A neutral As-on-P antisite (site 3 of 3) in Al7P3As4 (P1) (28-atom cell, from the pure elements) was studied in HSE06 (remark: doubtful: it includes the strain energy of another functional's geometry), where its ΔEf equals 0.18 eV.
AuAg6In2 (C2/m) was studied in LDA, where its calculated E_gap equals 0.00 eV.